## α-cristobalite SiO2(101) slab terminated by 4.9 single Si–OH groups per nm² of surface, etch step (*O)3SnF + HF(g) → (*O)2SnF2···*OH (HF adding across the Sn-O back bond; Sn in place of the reacting Si atom), 1.63 nm² cell
rev-vdW-DF2//r2SCAN+rVV10 results
remark: r2SCAN+rVV10 missed its lab check on barriers; a lower adsorbed state, with the proton already passed, may exist
barrier height ΔE‡ above the adsorbed pre-reaction complex: 0.28 eV